*RhF<sub>2</sub> → *RhF + *F over Rh(111) was studied in RPBE//rev-vdW-DF2 (remark: no saddle, as the path falls straight to the products), where its energy of the proposed path's top above the adsorbed reactant equals 0.21 eV.